Within HSE06 on r²SCAN geometries, an O atom (bonded to 1 In, 2 Ga and 1 Zn; 2.84 Å from the defect) at an O vacancy holding one H (charge -1; as H on metal; the missing O was bonded to 2 In, 1 Ga and 1 Zn; nearest metals Zn at 1.7 Å, Ga at 1.7 Å, In at 2.0 Å, In at 2.3 Å and Zn at 3.2 Å) in a-InGaZnO4 (cooling rate 3 K/ps) (remark: such values missed their lab check; a learned potential made the glass; it may ionize in a larger cell; metals trap two of the electrons, and in HSE06 such forms are almost never as stable as charge +1; the sign means little, as η is near 1) is found to have a ¹⁷O C_Q of 2.11 MHz.